Relaxed structures from a DFT study of a Ge dangling bond (backed by two Ge and one O) near the interface of SiO2 on Ge(001)

They can include metastable forms and reference structures, such as a clean host or a free molecule. Learned potentials proposed many of the starting structures, and made any amorphous part.

A reaction's end (ClGe96H4O71Si30, net moment 1 μB), relaxed in r2SCAN:
202
Lattice="11.3532 0 0 0 11.3532 0 -0.0758 -0.4005 28.642" pbc="T T T"
O 11.287 5.671 0.386
O 5.609 11.185 0.365
Ge 9.829 10.088 0.622
Ge 6.882 6.852 0.822
Ge 10.244 4.348 0.941
Ge 6.675 1.08 1.037
Ge 1.975 1.835 1.123
Ge 3.619 3.67 1.05
Ge 1.101 6.768 1.143
Ge 4.483 10.018 1.066
Ge 8.395 5.455 2.165
Ge 11.144 8.554 2.157
Ge 0.025 2.707 2.329
Ge 5.603 8.302 2.344
Ge 8.412 11.229 2.256
Ge 5.436 2.698 2.352
Ge 2.671 5.441 2.428
Ge 2.824 11.27 2.374
Ge 9.781 7.002 3.587
Ge 1.294 9.816 3.647
Ge 9.85 1.288 3.658
Ge 6.981 4.093 3.653
Ge 4.134 6.911 3.724
Ge 7.063 9.744 3.717
Ge 4.193 1.248 3.877
Ge 1.291 4.092 3.893
Ge 8.403 2.686 5.078
Ge 5.585 5.507 5.113
Ge 11.175 5.588 5.112
Ge 8.433 8.331 5.138
Ge 2.689 8.364 5.081
Ge 11.247 11.212 5.099
Ge 2.737 2.661 5.242
Ge 5.629 11.148 5.171
Ge 7.023 1.259 6.546
Ge 9.778 4.133 6.515
Ge 6.978 6.932 6.538
Ge 1.28 6.961 6.537
Ge 4.12 9.754 6.523
Ge 9.846 9.771 6.532
Ge 1.279 1.245 6.578
Ge 4.176 4.108 6.574
Ge 11.205 2.703 7.925
Ge 2.712 5.525 7.94
Ge 5.534 8.337 7.93
Ge 8.422 11.185 7.945
Ge 5.578 2.664 7.969
Ge 8.372 5.513 7.964
Ge 11.236 8.364 7.982
Ge 2.704 11.169 7.957
Ge 9.82 1.269 9.349
Ge 1.287 4.093 9.349
Ge 6.949 9.774 9.326
Ge 4.125 1.239 9.362
Ge 6.981 4.087 9.392
Ge 4.124 6.936 9.363
Ge 9.795 6.926 9.383
Ge 1.289 9.781 9.404
Ge 11.216 -0.124 10.792
Ge 2.683 2.644 10.768
Ge 8.397 2.641 10.78
Ge 5.531 5.504 10.77
Ge 11.227 5.49 10.78
Ge 2.717 8.353 10.781
Ge 8.348 8.373 10.754
Ge 5.537 11.168 10.77
Ge 6.97 1.213 12.184
Ge 9.839 4.017 12.193
Ge 4.112 4.063 12.158
Ge 1.287 6.941 12.167
Ge 6.929 6.955 12.172
Ge 4.119 9.768 12.215
Ge 9.739 9.828 12.161
Ge 1.279 1.254 12.257
Ge 8.386 5.491 13.466
Ge 11.186 8.421 13.489
Ge 5.546 2.631 13.553
Ge 2.702 5.482 13.553
Ge 5.489 8.332 13.647
Ge 8.325 -0.178 13.687
Ge 11.196 2.611 13.732
Ge 2.681 11.15 13.66
Ge 9.813 6.907 14.818
Ge 6.971 4.121 14.883
Ge 4.124 1.245 15.02
Ge 1.249 4.167 15.048
Ge 4.016 6.941 15.041
Ge 1.241 9.71 15.054
Ge 6.883 9.713 15.111
Ge 9.716 1.214 15.203
Ge 0.286 6.114 16.209
Ge 3.013 3.013 16.258
Ge 8.699 3.168 16.318
Ge 5.409 5.352 16.253
Ge 2.127 7.822 16.313
Ge 8.559 8.353 16.282
Ge 5.502 -0.135 16.478
Ge 10.91 10.784 16.488
O 4.236 4.156 16.794
O 9.891 9.377 16.779
O 6.746 0.83 17.301
O 6.22 5.701 17.798
O 10.869 5.939 17.814
O 8.126 7.566 17.81
H 2.458 8.159 17.763
O 4.502 10.527 17.797
H 0.933 2.313 17.933
O 2.542 2.545 17.933
Cl 10.986 2.605 18.028
O 8.082 2.939 17.976
O 5.593 8.194 18.043
O 0.025 10.995 18.196
Si 6.722 7.094 18.447
Si 7.013 1.864 18.52
O 1.663 4.893 18.772
Si 5.095 9.48 18.888
O 5.639 2.551 19
Si 2.55 3.616 19.182
Si 0.338 5.716 19.187
O 8.942 10.418 19.248
Si 10.508 10.742 19.539
O 3.928 4.288 19.672
O 6.352 10.113 19.66
O 0.79 7.15 19.787
O 7.541 1.119 19.853
O 4.018 8.983 19.966
O 6.842 7.037 20.074
Si 7.67 10.887 20.123
Si 5.255 3.548 20.198
O 10.864 4.859 20.257
O 1.974 2.672 20.365
O 11.008 9.46 20.362
O 10.618 0.698 20.483
O 6.427 4.562 20.547
Si 0.537 8.269 20.92
Si 7.081 5.873 21.182
O 9.412 2.939 21.315
O 8.647 5.563 21.314
Si 9.841 4.503 21.439
Si 3.467 8.465 21.385
O 1.924 8.919 21.445
O 3.495 6.837 21.501
O 4.914 2.815 21.595
Si 10.332 1.658 21.74
O 7.868 10.641 21.703
Si 1.677 3.058 21.908
O 1.781 4.703 21.888
O 11.204 7.532 22.194
O 0.344 2.285 22.325
Si 2.814 5.782 22.539
O 4.295 9.138 22.598
O 6.512 6.221 22.669
O 9.67 0.764 22.922
O 10.541 4.667 22.894
O 2.774 2.572 22.989
Si 4.229 3.282 22.988
Si 8.213 0.088 23.068
O 4.011 4.884 23.165
O 7.19 1.311 23.333
O 4.857 0.209 23.55
O 1.963 6.657 23.609
Si 0.508 7.394 23.672
Si 4.406 10.06 23.922
Si 5.841 1.3 24.212
O 5.156 2.759 24.178
O 8.466 5.41 24.206
Si 7.128 6.291 24.18
O 0.679 8.891 24.241
Si 10.051 5.199 24.33
O 8.057 10.382 24.279
O 7.532 7.821 24.464
O 10.861 6.566 24.63
O 2.968 10.199 24.627
O 5.567 9.473 24.894
Si 7.168 9.274 25.056
Si 1.68 9.536 25.317
O 6.211 5.706 25.402
O 10.296 4.158 25.544
O 6.16 0.996 25.774
O 8.335 2.45 26.076
O 0.837 10.605 26.202
O 2.224 8.334 26.257
O 7.604 9.306 26.622
Si 9.23 3.674 26.661
H 9.608 7.752 26.696
Si 6.915 2.036 26.759
Si 6.563 4.958 26.817
O 6.041 3.417 26.863
O 8.191 4.899 27.014
Si 8.645 8.475 27.554
Si 0.812 10.86 27.806
Si 2.422 8.334 27.852
O 9.921 3.164 28.02
O 1.667 0.847 28.089
O 5.917 5.73 28.093
O 7.224 1.415 28.202
O 3.93 8.747 28.238
H 3.88 3.618 28.251
O 2.008 6.89 28.408
O 10.738 -0.333 28.546
O 1.455 9.504 28.48
O 7.919 7.52 28.616

A reaction's end (ClGe96H4O71Si30, net moment 1 μB), relaxed in r2SCAN:
202
Lattice="11.3532 0 0 0 11.3532 0 -0.0758 -0.4005 28.642" pbc="T T T"
O 0.013 5.692 0.35
O 5.663 11.225 0.35
Ge 9.833 10.116 0.66
Ge 6.965 6.871 0.795
Ge 10.296 4.379 0.875
Ge 6.72 1.113 1.045
Ge 3.662 3.692 1.032
Ge 4.523 10.052 1.014
Ge 2.02 1.85 1.1
Ge 1.155 6.789 1.147
Ge 8.459 5.471 2.148
Ge 11.188 8.574 2.151
Ge 0.072 2.739 2.288
Ge 5.48 2.732 2.345
Ge 5.669 8.342 2.29
Ge 8.45 11.274 2.286
Ge 2.727 5.46 2.424
Ge 2.879 11.291 2.355
Ge 7.046 4.113 3.64
Ge 9.841 7.018 3.579
Ge 1.354 9.837 3.63
Ge 9.919 1.327 3.65
Ge 4.214 6.938 3.69
Ge 7.106 9.77 3.712
Ge 4.247 1.27 3.863
Ge 1.342 4.109 3.875
Ge 8.474 2.713 5.071
Ge 5.66 5.539 5.095
Ge 11.245 5.614 5.103
Ge 2.767 8.389 5.057
Ge 8.493 8.356 5.124
Ge 11.318 11.242 5.086
Ge 2.796 2.686 5.229
Ge 5.687 11.18 5.166
Ge 7.097 1.286 6.539
Ge 9.852 4.157 6.503
Ge 1.364 6.986 6.521
Ge 7.053 6.955 6.531
Ge 4.192 9.776 6.512
Ge 9.918 9.8 6.516
Ge 1.351 1.268 6.571
Ge 4.249 4.135 6.555
Ge 11.284 2.735 7.915
Ge 2.8 5.557 7.932
Ge 5.615 8.365 7.921
Ge 2.785 11.195 7.945
Ge 8.496 11.208 7.939
Ge 5.662 2.7 7.959
Ge 8.455 5.535 7.951
Ge 11.321 8.396 7.964
Ge 4.219 1.26 9.343
Ge 9.896 1.303 9.332
Ge 1.379 4.119 9.339
Ge 7.038 9.785 9.329
Ge 7.064 4.128 9.394
Ge 9.89 6.942 9.358
Ge 4.22 6.963 9.363
Ge 1.385 9.805 9.395
Ge 2.79 2.675 10.745
Ge 8.436 8.352 10.742
Ge 11.3 -0.094 10.759
Ge 8.486 2.68 10.774
Ge -0.018 5.537 10.771
Ge 5.626 5.546 10.792
Ge 2.824 8.386 10.782
Ge 5.627 11.19 10.762
Ge 9.837 9.821 12.098
Ge 7.052 1.247 12.163
Ge 1.37 1.287 12.21
Ge 4.204 4.09 12.157
Ge 9.937 4.075 12.176
Ge 1.423 6.961 12.177
Ge 7.024 6.984 12.235
Ge 4.23 9.789 12.237
Ge 8.501 5.506 13.527
Ge 11.311 8.464 13.456
Ge 2.77 -0.152 13.627
Ge 8.436 -0.18 13.59
Ge 5.641 2.664 13.554
Ge 2.825 5.501 13.588
Ge 0.01 2.719 13.674
Ge 5.617 8.402 13.736
Ge 9.952 6.976 14.802
Ge 7.096 4.083 14.938
Ge 9.915 1.212 14.995
Ge 4.19 1.276 15.006
Ge 1.427 9.69 15.047
Ge 1.387 4.181 15.115
Ge 4.184 6.922 15.102
Ge 7.023 9.858 15.184
Ge 8.111 2.259 16.155
Ge 0.384 6.131 16.197
Ge 2.254 7.788 16.338
Ge 8.727 8.459 16.264
Ge 11.02 10.829 16.316
Ge 3.128 3.009 16.351
Ge 5.568 5.307 16.357
Ge 5.417 -0.131 16.574
O 4.353 4.162 16.94
O 10.024 9.504 16.882
Cl 11.069 2.718 17.288
O 4.433 10.234 17.717
O 5.964 1.053 17.762
O 6.56 5.682 17.799
O 10.882 6.007 17.756
O 8.314 7.69 17.786
H 2.499 8.168 17.794
O 2.642 2.373 17.934
O 8.198 2.379 17.931
H 11.199 1.081 18.113
O 5.723 8.051 18.124
O 11.166 0.044 18.186
Si 6.989 7.095 18.469
Si 6.879 1.93 18.752
O 1.468 4.672 18.802
Si 5.083 9.316 18.889
O 6.083 3.219 19.237
Si 2.301 3.344 19.175
Si 0.201 5.6 19.164
O 8.838 10.544 19.356
Si 10.421 10.742 19.564
O 6.268 10.051 19.696
O 3.63 3.918 19.864
O 0.778 6.941 19.877
O 11.065 9.318 19.88
O 4.011 8.785 19.958
O 7.241 1.099 20.085
O 10.469 4.891 20.118
O 7.316 7.118 20.078
Si 7.516 10.877 20.245
O 1.552 2.479 20.326
Si 5.145 3.889 20.327
O 5.578 5.407 20.568
O 10.744 0.462 20.706
Si 0.477 8.231 20.783
O 9.488 2.701 21.245
Si 6.915 6.014 21.205
Si 9.586 4.315 21.331
O 8.101 4.925 21.284
O 1.839 8.915 21.33
Si 3.368 8.382 21.376
O 3.303 6.767 21.555
O 5.238 3.157 21.767
O 7.768 10.576 21.807
Si 10.373 1.507 21.888
Si 1.591 2.922 21.887
O 1.625 4.566 21.9
O 11.013 7.742 22.102
O 0.337 2.162 22.555
Si 2.598 5.705 22.56
O 4.183 9.087 22.585
O 2.895 2.443 22.699
O 10.315 4.665 22.74
O 6.525 6.512 22.707
O 9.595 0.678 23.036
Si 4.221 3.317 23.015
Si 8.111 0.059 23.159
O 3.774 4.857 23.301
O 7.107 1.305 23.392
O 1.677 6.608 23.536
O 4.828 0.13 23.6
Si 0.288 7.456 23.58
Si 4.335 9.984 23.927
Si 9.889 5.182 24.204
O 8.296 5.328 24.161
Si 7.065 6.347 24.237
Si 5.753 1.267 24.274
O 4.993 2.69 24.269
O 0.56 8.893 24.252
O 7.941 10.378 24.383
O 10.589 6.615 24.461
O 2.889 10.144 24.61
O 7.571 7.805 24.687
O 5.48 9.357 24.902
Si 7.08 9.261 25.173
Si 1.596 9.504 25.317
O 10.235 4.165 25.415
O 6.115 5.722 25.416
O 6.118 0.982 25.832
O 8.32 2.443 26.052
O 0.793 10.596 26.21
O 2.147 8.306 26.257
Si 9.216 3.69 26.588
H 9.652 8.033 26.611
O 7.483 9.364 26.748
Si 6.912 2.041 26.77
Si 6.539 4.965 26.812
O 6.032 3.42 26.866
O 8.172 4.907 26.944
Si 8.645 8.552 27.56
Si 2.44 8.363 27.841
Si 0.808 10.867 27.812
O 9.967 3.231 27.934
O 1.68 0.848 28.073
O 5.939 5.727 28.118
O 7.274 1.457 28.216
H 3.925 3.64 28.235
O 3.947 8.846 28.151
O 2.119 6.922 28.457
O 8.064 7.388 28.496
O 1.456 9.511 28.483
O 10.744 -0.314 28.568

A reaction's end (ClGe96H4O71Si30, net moment 1 μB), relaxed in r2SCAN:
202
Lattice="11.3532 0 0 0 11.3532 0 -0.0758 -0.4005 28.642" pbc="T T T"
O 11.314 5.681 0.341
O 5.615 11.223 0.392
Ge 9.828 10.12 0.62
Ge 6.949 6.869 0.76
Ge 10.259 4.361 0.88
Ge 3.651 3.699 1.033
Ge 6.665 1.118 1.08
Ge 2.007 1.858 1.091
Ge 1.11 6.783 1.117
Ge 4.516 10.043 1.11
Ge 8.423 5.47 2.14
Ge 11.162 8.582 2.133
Ge 0.061 2.75 2.29
Ge 5.691 8.335 2.319
Ge 8.444 11.288 2.255
Ge 5.443 2.741 2.381
Ge 2.705 5.481 2.398
Ge 2.843 11.308 2.377
Ge 9.89 1.348 3.636
Ge 9.806 7.037 3.564
Ge 1.311 9.851 3.63
Ge 7.014 4.132 3.65
Ge 4.188 6.954 3.682
Ge 7.11 9.795 3.712
Ge 4.201 1.291 3.889
Ge 1.324 4.138 3.862
Ge 2.742 8.413 5.046
Ge 8.452 2.736 5.069
Ge 5.624 5.563 5.095
Ge 11.22 5.642 5.085
Ge 8.48 8.385 5.125
Ge 11.278 11.271 5.075
Ge 2.759 2.724 5.238
Ge 5.666 11.198 5.16
Ge 7.064 1.314 6.531
Ge 9.832 4.192 6.493
Ge 1.333 7.021 6.509
Ge 7.018 6.994 6.515
Ge 4.16 9.804 6.505
Ge 9.88 9.846 6.515
Ge 1.302 1.307 6.558
Ge 4.213 4.174 6.557
Ge 8.459 -0.099 7.949
Ge 5.626 2.734 7.942
Ge 11.259 2.781 7.92
Ge 2.768 5.601 7.932
Ge 8.428 5.58 7.926
Ge 5.585 8.398 7.916
Ge 11.29 8.447 7.938
Ge 2.741 11.238 7.918
Ge 4.162 1.308 9.315
Ge 9.856 1.367 9.337
Ge 9.857 7.004 9.323
Ge 6.991 9.827 9.329
Ge 1.357 4.169 9.35
Ge 7.032 4.17 9.354
Ge 4.184 7.011 9.365
Ge 1.332 9.865 9.371
Ge 5.549 -0.113 10.735
Ge 11.302 5.618 10.741
Ge 8.414 8.402 10.728
Ge 11.261 -0.029 10.756
Ge 2.776 2.722 10.762
Ge 8.448 2.765 10.768
Ge 5.61 5.575 10.764
Ge 2.77 8.457 10.753
Ge 6.98 1.315 12.097
Ge 9.795 9.886 12.091
Ge 1.316 1.365 12.215
Ge 4.225 4.126 12.172
Ge 9.882 4.208 12.154
Ge 1.374 7.049 12.153
Ge 6.995 7.018 12.194
Ge 4.123 9.877 12.225
Ge 8.292 -0.148 13.518
Ge 2.819 5.585 13.514
Ge 11.281 8.554 13.467
Ge 5.665 2.69 13.606
Ge 11.268 2.81 13.627
Ge 8.479 5.618 13.578
Ge 5.528 8.417 13.604
Ge 2.68 -0.068 13.683
Ge 9.829 1.177 14.821
Ge 9.931 7.126 14.862
Ge 4.136 1.358 15.046
Ge 7.176 4.092 14.991
Ge 1.349 4.319 15.001
Ge 4.185 6.963 15.034
Ge 6.884 9.822 15.039
Ge 1.315 9.772 15.115
Ge 0.411 6.277 16.186
Ge 8.672 8.692 16.238
Ge 3.06 3.158 16.302
Ge 5.585 5.361 16.312
Ge 2.307 7.882 16.293
Ge 8.758 2.709 16.378
Ge 5.407 -0.155 16.476
O 9.584 10.191 16.535
O 4.272 4.321 16.911
Ge 11.247 10.724 16.908
H 11.289 0.89 17.078
Cl 10.687 3.456 17.085
O 6.495 0.899 17.378
O 6.654 5.786 17.689
O 10.918 6.282 17.766
O 8.255 7.962 17.793
H 2.581 8.216 17.753
O 4.482 10.364 17.77
O 2.432 2.552 17.852
O 8.259 2.566 18.062
O 5.631 8.05 18.16
Si 6.989 7.193 18.436
Si 6.925 1.85 18.608
O 0.067 10.137 18.581
O 1.444 4.852 18.769
Si 5.05 9.354 18.914
O 5.818 2.959 18.952
Si 2.232 3.497 19.145
Si 0.203 5.808 19.172
O 8.877 10.48 19.438
O 6.273 9.99 19.736
O 3.601 3.986 19.818
Si 10.448 10.432 19.84
O 0.749 7.151 19.884
O 3.906 8.883 19.942
O 7.204 1.05 19.973
O 7.337 7.082 20.034
O 10.527 5.023 20.131
Si 5.141 3.76 20.159
Si 7.524 10.846 20.243
O 1.473 2.648 20.291
O 5.722 5.227 20.407
O 10.852 0.447 20.603
O 10.617 9.189 20.85
O 9.629 2.696 21.119
Si 6.977 5.921 21.121
Si 0.447 8.148 21.109
O 8.186 4.872 21.246
Si 9.683 4.303 21.303
Si 3.341 8.421 21.38
O 3.293 6.797 21.52
O 1.812 8.947 21.481
O 5.282 2.974 21.568
Si 10.467 1.475 21.788
O 7.71 10.611 21.823
Si 1.611 2.966 21.878
O 1.672 4.607 22.003
O -0.032 7.239 22.348
O 0.402 2.125 22.529
O 2.951 2.432 22.591
Si 2.756 5.689 22.583
O 6.572 6.394 22.628
O 4.249 9.074 22.551
Si 4.328 3.241 22.849
O 10.365 4.554 22.755
O 9.647 0.666 22.93
Si 8.167 0.072 23.145
O 4.014 4.812 23.09
O 7.191 1.326 23.436
O 4.887 0.128 23.519
O 2.05 6.507 23.796
Si 0.572 7.188 23.84
Si 4.379 9.993 23.876
O 5.065 2.682 24.149
Si 5.793 1.252 24.238
Si 9.995 5.039 24.244
O 8.445 5.417 24.16
Si 7.142 6.337 24.157
O 0.655 8.707 24.373
O 8.008 10.4 24.386
O 7.578 7.835 24.542
O 2.914 10.163 24.526
O 10.911 6.292 24.705
O 5.513 9.392 24.877
Si 7.115 9.264 25.115
O 6.199 5.72 25.347
Si 1.695 9.485 25.322
O 10.198 3.92 25.391
O 6.035 0.968 25.821
O 8.262 2.337 26.095
O 0.861 10.574 26.191
O 2.353 8.361 26.277
Si 9.188 3.568 26.601
H 9.67 7.976 26.598
O 7.497 9.299 26.699
Si 6.819 2.025 26.77
O 5.987 3.435 26.797
Si 6.56 4.958 26.754
O 8.186 4.831 26.92
Si 8.66 8.518 27.532
Si 0.84 10.857 27.791
Si 2.481 8.348 27.875
O 9.934 3.157 27.967
O 5.96 5.745 28.049
O 1.687 0.853 28.064
O 7.135 1.494 28.243
H 3.946 3.637 28.24
O 3.98 8.738 28.301
O 2.028 6.903 28.391
O 10.761 -0.333 28.52
O 8.09 7.377 28.506
O 1.499 9.518 28.482

A reaction's end (ClGe96H4O71Si30, net moment 1 μB), relaxed in r2SCAN:
202
Lattice="11.3532 0 0 0 11.3532 0 -0.0758 -0.4005 28.642" pbc="T T T"
O 8.097 7.881 0.012
O 5.633 11.215 0.349
O 11.308 5.7 0.377
Ge 9.839 10.114 0.616
Ge 6.908 6.866 0.825
Ge 10.261 4.375 0.92
Ge 6.691 1.104 1.049
Ge 3.634 3.688 1.047
Ge 4.498 10.046 1.036
Ge 1.989 1.852 1.113
Ge 1.12 6.791 1.146
Ge 8.407 5.458 2.167
Ge 11.157 8.576 2.151
Ge 0.038 2.728 2.312
Ge 5.617 8.33 2.321
Ge 8.427 11.247 2.257
Ge 5.446 2.716 2.357
Ge 2.687 5.458 2.426
Ge 2.841 11.287 2.363
Ge 9.869 1.309 3.65
Ge 9.796 7.018 3.578
Ge 1.312 9.833 3.639
Ge 6.998 4.102 3.657
Ge 4.157 6.932 3.711
Ge 7.075 9.761 3.711
Ge 4.204 1.262 3.875
Ge 1.304 4.108 3.885
Ge 8.422 2.697 5.079
Ge 5.604 5.528 5.106
Ge 11.191 5.606 5.106
Ge 8.448 8.347 5.13
Ge 2.71 8.38 5.072
Ge 11.266 11.232 5.091
Ge 2.749 2.677 5.238
Ge 5.645 11.165 5.168
Ge 7.041 1.274 6.545
Ge 9.799 4.148 6.51
Ge 6.997 6.948 6.533
Ge 1.301 6.977 6.53
Ge 4.139 9.768 6.518
Ge 9.863 9.791 6.524
Ge 1.294 1.261 6.573
Ge 4.194 4.126 6.566
Ge 11.227 2.722 7.923
Ge 2.734 5.542 7.937
Ge 5.556 8.354 7.926
Ge 2.72 11.184 7.949
Ge 8.443 11.202 7.945
Ge 5.596 2.682 7.964
Ge 8.391 5.526 7.957
Ge 11.256 8.383 7.973
Ge 9.841 1.291 9.348
Ge 1.313 4.109 9.35
Ge 6.971 9.787 9.325
Ge 4.138 1.256 9.352
Ge 7.002 4.102 9.389
Ge 9.817 6.94 9.369
Ge 4.151 6.95 9.361
Ge 1.312 9.796 9.4
Ge 8.371 8.377 10.747
Ge 11.241 -0.104 10.786
Ge 2.713 2.663 10.773
Ge 8.421 2.664 10.782
Ge 5.556 5.517 10.772
Ge 11.248 5.511 10.77
Ge 2.744 8.368 10.778
Ge 5.55 11.187 10.756
Ge 9.761 9.838 12.142
Ge 6.971 1.238 12.164
Ge 4.15 4.074 12.168
Ge 9.864 4.053 12.194
Ge 1.322 6.946 12.161
Ge 6.956 6.964 12.178
Ge 4.144 9.785 12.214
Ge 1.292 1.279 12.258
Ge 8.415 5.514 13.493
Ge 11.223 8.441 13.47
Ge 8.31 -0.186 13.639
Ge 5.616 2.674 13.581
Ge 2.721 5.476 13.555
Ge 5.515 8.341 13.647
Ge 2.72 -0.165 13.654
Ge 11.201 2.635 13.731
Ge 9.87 6.937 14.821
Ge 4.169 1.275 15.013
Ge 7.09 4.108 14.958
Ge 4.058 6.928 15.026
Ge 1.308 9.706 15.042
Ge 9.616 1.27 15.136
Ge 1.288 4.152 15.07
Ge 6.908 9.717 15.12
Ge 5.457 5.337 16.246
Ge 0.338 6.119 16.201
Ge 3.044 2.993 16.297
Ge 2.177 7.815 16.31
Ge 8.613 8.375 16.297
Ge 10.841 10.807 16.269
Ge 5.509 -0.131 16.485
Ge 8.921 3.224 16.527
O 4.269 4.164 16.793
O 9.898 9.457 16.881
O 6.751 0.79 17.36
Cl 11.022 2.793 17.675
O 6.225 5.736 17.803
O 10.919 5.997 17.814
O 8.173 7.563 17.808
H 2.488 8.174 17.76
O 4.483 10.523 17.79
O 2.663 2.45 17.94
O 8.025 2.954 18.045
O 5.66 8.248 18.023
O 11.121 -0.033 18.158
H 11.204 0.975 18.167
Si 6.753 7.118 18.437
Si 7.005 1.837 18.567
O 1.654 4.796 18.741
Si 5.077 9.482 18.884
O 5.625 2.471 19.1
Si 2.511 3.495 19.163
Si 0.367 5.657 19.174
O 8.895 10.268 19.435
Si 10.426 10.726 19.588
O 3.855 4.186 19.743
O 6.268 10.15 19.731
O 0.883 7.04 19.848
O 7.607 1.081 19.87
O 4 8.915 19.931
O 11.239 9.439 20.027
O 6.856 7.072 20.067
Si 5.222 3.521 20.244
O 10.823 4.814 20.204
Si 7.603 10.865 20.218
O 1.87 2.585 20.349
O 6.359 4.602 20.498
O 10.587 0.645 20.551
Si 0.591 8.261 20.849
Si 7.047 5.88 21.155
O 9.385 2.916 21.321
O 8.607 5.533 21.28
Si 9.81 4.487 21.4
Si 3.487 8.435 21.38
O 3.502 6.809 21.519
O 1.943 8.9 21.458
O 4.966 2.844 21.689
Si 10.291 1.649 21.793
O 1.756 4.66 21.848
O 7.756 10.657 21.805
Si 1.641 3.017 21.89
O 11.112 7.691 22.122
O 0.307 2.265 22.365
Si 2.754 5.762 22.521
O 6.474 6.228 22.643
O 4.324 9.14 22.569
O 10.524 4.69 22.844
O 9.618 0.758 22.963
O 2.751 2.534 22.956
Si 4.184 3.281 23.036
Si 8.151 0.112 23.152
O 3.919 4.876 23.226
O 7.159 1.356 23.422
O 1.84 6.662 23.515
O 4.861 0.193 23.598
Si 0.417 7.455 23.599
Si 4.405 10.035 23.918
Si 7.101 6.293 24.15
O 8.416 5.376 24.153
O 0.635 8.918 24.231
Si 5.795 1.313 24.285
O 5.059 2.747 24.263
Si 10.007 5.219 24.274
O 7.534 7.819 24.43
O 8.019 10.403 24.362
O 10.751 6.629 24.538
O 2.952 10.16 24.588
O 5.543 9.427 24.905
Si 7.143 9.242 25.081
Si 1.658 9.532 25.303
O 6.191 5.725 25.385
O 10.285 4.196 25.497
O 6.135 1.017 25.843
O 8.33 2.479 26.075
O 2.192 8.329 26.246
O 0.846 10.623 26.189
Si 9.233 3.713 26.632
O 7.562 9.227 26.65
H 9.643 7.781 26.686
Si 6.922 2.072 26.79
Si 6.566 4.997 26.806
O 6.052 3.456 26.886
O 8.197 4.944 26.977
Si 8.669 8.463 27.566
Si 2.427 8.356 27.839
Si 0.819 10.88 27.794
O 9.942 3.216 27.985
O 1.68 0.862 28.078
O 5.937 5.793 28.074
O 7.258 1.468 28.233
O 3.934 8.803 28.193
H 3.902 3.637 28.251
O 2.048 6.914 28.423
O 10.742 -0.308 28.528
O 1.451 9.518 28.467
